Computed values

When a (10-10)-oriented surface of kotulskite (PdTe) (t_film = 14.4 Å) is calculated with TM, the density of states within about 0.2 eV of the Fermi energy is 0.483 states/eV per atom.

When the ZrTi6Ge4(0001) surface (No. 166) (t_film = 14.0 Å) is calculated with r2SCAN+SOC, the density of states within about 0.2 eV of the Fermi energy is 1.046 states/eV per atom.

When a (100) film of Nb4SiBi2 (about 10 Å thick (on the ordered crystal's own axes), with V for the outermost Nb) is calculated with HSE03, the density of states within about 0.2 eV of the Fermi energy is 0.420 states/eV per atom, the spin polarization near EF is -30.86 % and the maximum site-projected spin moment is 1.696 Bohr magnetons.

When a 2D slab of TiTe2 (No. 186) (3L) is calculated with r2SCAN+D3(BJ)-ATM+SOC, the density of states within about 0.2 eV of the Fermi energy is 0.439 states/eV per atom.

When a (001)-oriented film of Sc2GaSn3 (~8 Å thick, indexed on the ordered crystal's axes, outermost Sn replaced by Ge) is calculated with MVS (remark: doubtful), the density of states within about 0.2 eV of the Fermi energy is 0.891 states/eV per atom.

When the TiPt2Cu(100) surface (No. 139) (t_film = 3.9 Å) is calculated with r2SCAN, the density of states within about 0.2 eV of the Fermi energy is 0.843 states/eV per atom.

When a (100) film of Mn2ZrGe2 (about 8 Å thick (on the ordered crystal's own axes), with Ti for the outermost Mn) is calculated with r2SCAN (remark: doubtful), the density of states within about 0.2 eV of the Fermi energy is 0.783 states/eV per atom, the spin polarization near EF is -10.40 % and the maximum site-projected spin moment is 3.128 Bohr magnetons.

When the ScPdIn2(110) surface (No. 12) (t_film = 4.5 Å) is calculated with HSE12 (remark: doubtful), the density of states within about 0.2 eV of the Fermi energy is 0.532 states/eV per atom.

We ran r2SCAN on a (11-20)-oriented film of ScVB4 (thickness t ≈ 8 Å) and found that its density of states within about 0.2 eV of the Fermi energy is 0.319 states/eV per atom.

We ran WC on the Mg2Ir2Al(010) surface (No. 71) (t_film = 5.6 Å) (remark: doubtful) and found that its density of states within about 0.2 eV of the Fermi energy is 0.374 states/eV per atom.

We ran HSE06 on the V3B4(010) surface (No. 71) (t_film = 6.0 Å) and found that its density of states within about 0.2 eV of the Fermi energy is 0.193 states/eV per atom, its spin polarization near EF is -35.64 % and its maximum site-projected spin moment is 1.830 Bohr magnetons.

When the La2Rh2In(100) surface (No. 127) (t_film = 7.6 Å) is calculated with PBEsol, the density of states within about 0.2 eV of the Fermi energy is 0.515 states/eV per atom.

We ran r2SCAN+SOC on the HfTa2Nb2C5(010) surface (No. 12) (t_film = 9.0 Å) and found that its density of states within about 0.2 eV of the Fermi energy is 0.287 states/eV per atom.

We ran LDA on the CaHgSn(10-10) surface (No. 186) (t_film = 8.3 Å) and found that its density of states within about 0.2 eV of the Fermi energy is 0.605 states/eV per atom.

When a (10-11)-oriented film of Mg2LaAs2 (~10 Å thick, indexed on the ordered crystal's axes, outermost As replaced by Sb) is calculated with vdW-DF, the density of states within about 0.2 eV of the Fermi energy is 0.500 states/eV per atom.

When the (100) surface of Ta4N5 (I4/m) (6.8 Å film) is calculated with PBEsol, the density of states within about 0.2 eV of the Fermi energy is 0.263 states/eV per atom.